Calculated properties

Formula, Space group, Method, Formation energy [eV/atom]
SbS2, #4, r²SCAN+rVV10, -0.2